Simulation summary

## In₂ScSbSe₃Te₃ (space group Imm2)
PET-OMat-S (machine-learned potential) results
formation energy from the elements: -0.5 eV/atom